First-principles data

At the HISS level, the H interstitial near the SiO2/Si(001) interface (model 2) (1.2 Å into the Si from interface 1, bonded to 2 Si at charge +1, bonded to 1 O at charge -1) (remark: one site in one model; shallow levels aren't counted; the H stays a proton, with its electrons on the stack's own atoms) shows a stable charge with the Fermi level at the VBM of Si of 1 e and a stable charge with the Fermi level at the CBM of Si of -1 e.